Task: estimate the MACE-MPA-0 (machine-learned potential) result for a neutral missing lanthanum atom (v_La) (site 3 of 3) in La₄Sb₃O₄ (C2) (33 atoms per supercell, pure elements as reference) (remark: doubtful).
Answer: defect formation energy 5.5 eV

Q: What does GAM give for a neutral native carbon interstitial (Cᵢ) in YSc₃C₂S₂ (P3m1) (32 atoms per supercell, pure elements as reference) (remark: doubtful: it includes the strain energy of another functional's geometry)?
A: The defect formation energy is 1.2 eV.